| Compound | Case | Theory | Remark | Result |
|---|---|---|---|---|
| a-SiO$_2$ slab with 4.1 surface OH per nm² | reaction O-H* + Ta(NMe2)5 → O-Ta(NMe2)4* + HNMe2 (Ta(NMe2)5 = pentakis(dimethylamido)tantalum) at a full inhibitor layer of (dimethylamino)trimethylsilane (bound by SiMe3(NMe2) + H* → SiC3H9* + C2H7N; 2.8 per nm²), less one molecule per cell,, 1.45 nm² supercell | HSE06-D3(BJ)//r2SCAN+rVV10 | not checked against measurements; one patch of a glass that a learned potential made; the slab has a lower form | transition-state energy relative to the separated reactants -0.10 eV; barrier height measured from the adsorbed state 0.70 eV; change in transition-state energy on inhibition, inhibited minus uninhibited, most favourable site on each surface 1.15 eV; E(adsorbed products) − E(separated reactants) -0.72 eV; reaction energy between isolated reactants and isolated products -0.49 eV |
| clean (0001) surface of ruthenium | reaction Ta(NtBu)(NMe2)3 → C10H26N4Ta* + H* (by C-H scission; Ta(NtBu)(NMe2)3 = (tert-butylimido)tris(dimethylamido)tantalum) at a full inhibitor layer of aniline (bound by aniline → C6H6N* + ½ H2; 1.9 per nm²), 1.57 nm² supercell | rev-vdW-DF2//r2SCAN+rVV10 | not checked against measurements | transition-state energy relative to the separated reactants -0.17 eV; barrier height measured from the adsorbed state 0.77 eV; change in transition-state energy on inhibition, inhibited minus uninhibited, most favourable site on each surface 2.61 eV; E(adsorbed products) − E(separated reactants) -0.75 eV |
| a-Al$_2$O$_3$ slab with 7.2 surface OH per nm² | reaction O-H* + MoCl5 → O-MoCl4* + HCl at a full inhibitor layer of HCOOH (bound by HCOOH + OH* → CHO2* + H2O; 4.5 per nm²), less one molecule per cell,, 1.11 nm² supercell | rev-vdW-DF2//r2SCAN+rVV10 | not checked against measurements; one patch of a glass that a learned potential made; the slab has a lower form | transition-state energy relative to the separated reactants 0.73 eV; barrier height measured from the adsorbed state 2.03 eV; change in transition-state energy on inhibition, inhibited minus uninhibited, most favourable site on each surface 1.74 eV; E(adsorbed products) − E(separated reactants) -0.62 eV; reaction energy between isolated reactants and isolated products -0.17 eV |